SrLa2Au (space group P4mm); PET-OMat-S (machine-learned potential); bulk modulus 25 GPa
MgHg2ZnTe4 (space group Pmm2); GGA-PBEsol; bulk modulus 42 GPa